SevenNet-l3i5 (machine-learned potential) gives TiAg2Au [Fmmm] (remark: doubtful: the cell and its end members may not have kept one structure) a formation energy referenced to the I4/mmm phases of TiAu3 and TiAg3 of -18.63 meV atom⁻¹.
EAM (force field) predicts that Ti2Ag5Au [Cmmm] (remark: doubtful: the cell and its end members may not have kept one structure) has a formation energy referenced to the I4/mmm phases of TiAu3 and TiAg3 of -8.008 meV atom⁻¹.